ditantalum pentoxide in Pbam, substitutional tungsten impurity at the tantalum site (WTa), 1 in every 8 substituted
functional: r²SCAN
remark: doubtful: it includes the strain energy of another functional's geometry
substitution energy: 3.86 eV

sodium iron arsenide, (100)-cut slab, approximately 8 Å thick, indexed in the ordered unit cell, with Ga on the outermost As sites
functional: revPBE
calculated energy band gap: 0.00 eV

vacancy-ordered double perovskite caesium hafnium chloride, neutral hafnium vacancy (VHf), cell size N_atoms = 36
functional: GGA-PBE
net μ_spin per cell: 4 Bohr magnetons
maximum site-projected spin moment: 0.796 Bohr magnetons

MoTiS2Te2 in P3m1, substitutional bismuth impurity at the titanium site (BiTi), 1 in every 4 substituted
functional: rev-vdW-DF2
density of states within about 0.4 eV of the Fermi energy: 0.383 states/eV per atom